Computed values

reaction Al(Me-amd)I* → Al(Me-amd)* + I* on Al-terminated NiAl(100), Me-amd: N,N'-dimethylacetamidinate by optB88-vdW//rev-vdW-DF2 (remark: the same calculation in rev-vdW-DF2 missed its lab check) -> forward activation barrier from the adsorbed reactant 0.51 eV
amorphous In-Ga-Zn oxide (In:Ga:Zn = 1:4:1), O atom (bonded to 2 Ga and 1 Zn; 3.77 Å from the defect) at an O vacancy holding two H (charge +2; as one H on metal and a hydroxyl; the missing O was bonded to 2 Ga and 1 Zn; nearest metals Ga at 1.9 Å, Ga at 2.2 Å, Zn at 2.6 Å, Ga at 3.0 Å and Ga at 3.6 Å) by LAK on r2SCAN geometries (remark: such values missed their lab check; a learned potential made the glass) -> nuclear quadrupole coupling constant C_Q of ¹⁷O 5.05 MHz
amorphous In-Zn oxide (In:Zn = 2:1), In atom (with a share of the trapped electrons; neighbours O at 2.12, 2.14, 2.21, 2.21 and 2.38 Å; nearest metal In at 2.81 Å; 4.39 Å from the defect) at interstitial H (charge -1; as a hydroxyl; nearest metals In at 2.4 Å, In at 2.5 Å, In at 2.6 Å, Zn at 2.6 Å and In at 2.9 Å) by LAK on r2SCAN geometries (remark: such values missed their lab check, which had only other elements; a learned potential made the glass; the structure isn't a minimum in HSE06; it may ionize in a larger cell; metals trap two of the electrons, and in HSE06 such forms are almost never as stable as charge +1; includes a lasting rearrangement of the glass) -> C_Q(¹¹⁵In) 131 MHz, η (EFG) 0.25
migration of Ta atoms through the bulk iridium lattice by PBEsol (remark: the same calculation in r2SCAN missed its lab check) -> migration energy of the Ta–vacancy pair on Ir sites 2.95 eV
SiH4 adsorbed on Si-terminated CoSi2(111) precovered with 4.0 (Cp) per nm², cell cross-section 1.49 nm^2 by RPBE//rev-vdW-DF2 (remark: the same calculation in rev-vdW-DF2 missed its lab check on clean surfaces; the layer has a lower arrangement that the search missed; the clean surface's cell may differ in width) -> change in adsorbate binding energy from the clean surface (positive = weakened, negative = strengthened) 0.07 eV
wurtzite-structured Al0.67Sc0.33N(0001) thin film with ruthenium (0001) top and bottom electrodes shorted together, 8 cation planes thick, ordered alloy with zigzag chains of the rarer cation, hcp Ru strained to fit the film, abrupt single-domain model, with 1 N added for each outermost cation at its top interface, polarized away from the top interface, planes counted from the interface that the polarization points away from by r2SCAN+rVV10 (remark: not checked against measurements) -> out-of-plane polar off-centering of cations relative to anions in cation plane 7 0.46 Å, out-of-plane polar off-centering of cations relative to anions in cation plane 8 0.51 Å
the gas-phase protolysis WH2Cp2 + CH3C(O)OH → WH2(CH3C(O)O)Cp + CpH by ωB97X-D3(BJ) -> length of the reacting W–C bond in the first reactant 2.22 Å, Mayer bond order (MBO) of the reactive W–C bond in the first reactant 2.46, Hirshfeld stockholder charge of the first reactant's tungsten atom 0.17 e, length of the reacting H–O bond in the second reactant 0.97 Å, MBO(H–O) for the reacting bond in the second reactant 0.95
amorphous In-Ga-Zn oxide (In:Ga:Zn = 1:3:6), Zn atom (bonded to 3 O; to 4 O without the defect; 2.40 Å from the defect) at an O vacancy (charge 0; the missing O was bonded to 2 Ga and 1 Zn; nearest metals Ga at 1.5 Å, Ga at 1.6 Å, Zn at 2.4 Å, Ga at 3.3 Å and Zn at 3.5 Å) by r2SCAN (remark: not checked against measurements; a learned potential made the glass; with the core hole its sign may differ) -> initial-state Zn 1s core-level shift (CLS) from the mean Zn binding energy in the defect-free film 0.91 eV, initial-state contribution to the Zn 1s binding energy shift, referenced to the same atom with no defect present 1.06 eV
reactant complex of the gas-phase ligand exchange Hf(N(CH3)2)3Cp + SiH2Cl2 → Hf(N(CH3)2)2CpCl + SiH2ClN(CH3)2, spin singlet by ωB97X-D3(BJ) -> Hf-N bond length (bond that breaks during the reaction) 2.30 Å, bond order (Mayer) of the Hf–N bond broken on going from reactants to products 0.42, Si-Cl bond length (bond that breaks during the reaction) 2.08 Å, bond order (Mayer) of the Si–Cl bond broken on going from reactants to products 1.12, Hf-Cl internuclear distance for the bond formed in going from reactants to products 4.09 Å, MBO of the Hf–Cl bond that forms in the reaction 0.04
RhCl3···HBr precursor complex on the gas-phase protolysis pathway to RhBrCl2 + HCl, spin singlet by r2SCAN-D4//ωB97X-D3(BJ) (remark: not checked against measurements; a ground state's spin is unsure) -> enthalpy minus the summed enthalpies of the isolated reactants, all at 298 K -49.8 kJ/mol
a-In–Ga–Zn–O with cation ratio In:Ga:Zn = 1:2:1, O atom (neighbours Ga at 1.83 Å (which has 4 O), Zn at 1.97 Å (5 O), In at 2.05 Å (5 O); 3.6 Å from the defect) at an O vacancy (charge 0; the missing O was bonded to 2 Ga and 2 Zn; nearest metals Ga at 1.3 Å, Zn at 1.8 Å, Zn at 2.0 Å, Ga at 2.4 Å and Ga at 3.2 Å) by LAK on r2SCAN geometries (remark: such values missed their lab check; a learned potential made the glass; includes a lasting rearrangement of the glass) -> nuclear quadrupole coupling constant C_Q of ¹⁷O 3.83 MHz, η (EFG) 0.52
HF-covered Si(110):H (one H atop each top-layer Si atom, 1.6 adsorbed HF per nm²), 1.25 nm^2 surface supercell by r2SCAN+rVV10 (remark: a rebuilt layer, which a real surface needn't reach) -> mean net atomic charge (Bader) before modification, surface Si that gains 1 added H neighbors 0.67 e, q_Si from Bader analysis, averaged over surface Si with 1 bonded added H, after modification 1.36 e
scandium-doped R3m InGaZnO4 with a dopant concentration of 1.4×10²¹ cm⁻³ (11.1% of the zinc sites), Ga and Zn ordered into separate layers, periodic impurities in the neutral charge state, lattice vectors from r2SCAN before doping, SOC off by TASK on r2SCAN geometries (remark: not checked against measurements) -> penetration of the Fermi level into the rigid conduction band of the undoped host filled with as many electrons 1.249 eV, N(EF) of the undoped host with rigid bands filled to the same electron concentration 2.1e+21 per eV per cm³
a free-standing (111) film of 6 cation layers cut from polar orthorhombic (Pca21) Hf0.5Zr0.5O2, polar axis c, Hf and Zr in alternate planes, with 1 × (OH⁻ added on the positive face and H⁺ added on the negative face), doped with 1 Sr for Hf and 1 O vacancy per 45 Å² cell, dopants in the outermost cation layer at the polarization's positive face by LDA on r2SCAN+rVV10 geometries (remark: the same calculation in r2SCAN+rVV10 missed its lab check; includes a lasting rearrangement of the host; the doped film is only metastable with the dopants in the middle; includes a rearrangement of a face with the dopants in the middle) -> energy of segregation from the centre of the film (negative if favourable) -2.631 eV per Sr
reactant complex (RC) for the ligand-exchange reaction Zr(CH3)2Cl2 + Al(CH3)3 → Zr(CH3)3Cl + Al(CH3)2Cl in the gas phase, spin singlet by ωB97X-D3(BJ) -> Zr-Cl bond length (bond that breaks during the reaction) 2.37 Å, bond order (Mayer) of the Zr–Cl bond broken on going from reactants to products 1.11, Al-C bond length (bond that breaks during the reaction) 2.09 Å, bond order (Mayer) of the Al–C bond broken on going from reactants to products 0.67, Zr-C internuclear distance for the bond formed in going from reactants to products 2.43 Å, MBO of the Zr–C bond that forms in the reaction 0.52
glassy Ga2O3, O atom (bonded to 3 Ga; 3.36 Å from the defect) at an O vacancy (charge +2; the missing O was bonded to 3 Ga; nearest metals Ga at 1.6 Å, Ga at 2.0 Å, Ga at 2.1 Å, Ga at 3.6 Å and Ga at 3.6 Å) by r2SCAN (remark: not checked against measurements; a learned potential made the glass; includes a lasting rearrangement of the glass; without the cell's charged background, about 0.2 eV higher per unit of positive charge; with the core hole its sign may differ) -> initial-state O 1s core-level shift (CLS) from the mean O binding energy in the defect-free film 0.84 eV, initial-state contribution to the O 1s binding energy shift, referenced to the same atom with no defect present -0.02 eV